Formula; Symmetry; Case; Functional; Remark; ¹¹B isotropic HFCC [MHz]; A_dip(¹¹B) (A∥ = A_iso + 2A_dip) [MHz]
BN; F-43m; Zn replacing B, charge +1, spin 1, about C3v symmetry, nucleus: B with 4 N at 1.52 to 1.57 Å, 1.52 Å from the atom with the most spin, mean of 3 alike; r2SCAN on HSE06 geometries; in a test radical the isotropic part was over 25% off the all-electron value; -6.36; 0.39